Within TASK, substitutional La on an Al site near the amorphous Al2O3/amorphous InGaZnO4 interface (1.1 Å deep in a-Al2O3, measured from interface 1) (remark: one site in one model; shallow levels aren't counted; includes a wider rearrangement of the stack) is found to have a stable charge across the gap of amorphous InGaZnO4 of 0.00 e.